Simulation summary

crystal  system  method  remark  apparent activation energy relative to the gas-phase reactant [eV]
dissociation of adsorbed HCHO into adsorbed CH2 and O on Ru(0001) with 1.9 preadsorbed Cp ligands per nm²  surface cell area 1.59 nm²  optB88-vdW//rev-vdW-DF2  the same calculation in rev-vdW-DF2 missed its lab check on clean surfaces' barriers; any barrier to entering the layer is left out  -0.50
H2O2* → OOH* + H* on Mo(110), 1.1 C6H5CH3 per nm² precoverage  surface cell area 1.75 nm²  RPBE//rev-vdW-DF2  only an estimate, as no saddle converged; a reactant or product has no intact minimum  -0.18
reaction Rh(cod)(Cp)* → Rh(Cp)* + cod* on Rh(211) precovered with 7.3 CO per nm²  1.78 nm² cell, cod: 1,5-cyclooctadiene  optB88-vdW//rev-vdW-DF2  the same calculation in rev-vdW-DF2 missed its lab check on clean surfaces' barriers; the barrier may be far too high, as the path may not begin at the reactant's lowest pose; DFT didn't follow the whole path  -0.88
the reaction IrF6* → IrF5* + F* on Ir(211) precovered with 3.7 Si per nm²  1.09 nm² cell  r²SCAN+rVV10//rev-vdW-DF2  the same calculation in rev-vdW-DF2 missed its lab check on clean surfaces' barriers; further bonds break past the saddle  -4.75